DFT results

formula; symmetry; system; functional; result
cadmium zinc oxide CdZn2O3; #186; keeping the MgZn2O3 lattice; DFT (PBE); "average nearest-neighbor distance ⟨d_NN⟩ 1.959 Å; average distance from the Cd site to its 4 nearest neighbors 2.119 Å"
WSSe; -; sheet, +2% uniaxial strain along a shortest lattice vector; GFN1-xTB (tight binding); electron effective mass 0.41 m0